Simulation summary

When V4Mn3Ir (space group Pmmm) is calculated with r²SCAN, the minimum vanadium–manganese bond distance d_min is 2.59 Å and the minimum vanadium–iridium bond distance d_min is 2.61 Å.
When B20 PdGa is calculated with r²SCAN, the bulk modulus B_0 is 148 GPa.